rutile tin(IV) oxide (P42/mnm), tin-site gallium, net charge -1 e
functional: r2SCAN
d(Ga–O) for the 4 closest O atoms: 2.02 Å
Ga–O bond-stretching force constant (4 nearest O neighbours): 2.8 eV/Å²
5th to 6th shortest Ga–O interatomic distance: 2.02 Å
k_stretch(Ga–O) for the 5th–6th nearest O: 2.3 eV/Å²

monoclinic ZrO2 (P21/c), Ga on Zr's site, charge -1
functional: HSE06
Ga–O distance (4th nearest O atom): 2.06 Å
k_stretch(Ga–O) for the 4th nearest O: 0.2 eV/Å²
Ga–O distance (5th nearest O atom): 2.12 Å
k_stretch(Ga–O) for the 5th nearest O: -0.5 eV/Å²
Ga–O distance (6th nearest O atom): 2.24 Å
k_stretch(Ga–O) for the 6th nearest O: -2.6 eV/Å²